| crystal | symmetry | case | functional | Fröhlich scattering rate for electrons in the pristine material at 600 K [per ps] | electron deformation potential [eV] | high-frequency dielectric constant ε_∞ used in the AMSET calculation |
|---|---|---|---|---|---|---|
| NaLaSe₄ | P4/nbm | temperature: 600, carriers: electrons, doping: 19 | r²SCAN | 253.7 | 0.9 | 7.1 |